First-principles data

* α-dibismuth trimolybdenum dodecaoxide, Mo_i center: hybrid DFT (HSE06) transition level above valence band (+6/+5) 1.34 eV, transition level below conduction band (+6/+5) 2.34 eV, transition level above valence band (+3/+2) 2.60 eV, transition level below conduction band (+3/+2) 1.08 eV, transition level above valence band (+2/+1) 3.30 eV, transition level below conduction band (+2/+1) 0.38 eV
* monoclinic BaNi2S4 [P21/m, #11], (001) surface, terminated by half a layer of BaS over BaS, from the bulk band edges: hybrid DFT (HSE06) electron affinity 2.7 eV
* BaSnF6 [R-3], Nd on Ba's site: r2SCAN with HSE06 band edges unpaired electrons outside 4f shells (charge +1) 0.00, unpaired electrons outside 4f shells (charge 0) 1, unpaired electrons outside 4f shells (charge -1) 0.00
* hexagonal AuCuGa2O4 [P-6m2, #187], (10-12) surface, terminated by half a layer of O over CuO, from the bulk band edges: DFT (r2SCAN) ionization potential 5.4 eV
* CuPt-ordered GaInP2 [R3m, #160], (11-20) surface, terminated by GaInP2 over GaInP2, from the bulk band edges: hybrid DFT (HSE06) electron affinity 4.0 eV
* CuSbS3 [R-3], (11-20) surface, ending in S over 2 S and Cu2Sb2, from the bulk band edges: hybrid DFT (HSE06) ionization potential 6.4 eV
* LiAsO3 [C2/c], (110) surface, ending in O (out of AsO2) over AsO (out of AsO2) and O, from the bulk band edges: hybrid DFT (HSE06) ionization potential 11.0 eV
* hexagonal Ba(ClO4)2·3H2O [P63/m, #176], (10-12) surface, terminated by O (out of OH2) over OH (out of ClO3H), ClO2 (out of ClO3H), O, 2 O, 2 H (out of OH2) and Cl: DFT (r2SCAN) computed gap at face 5.81 eV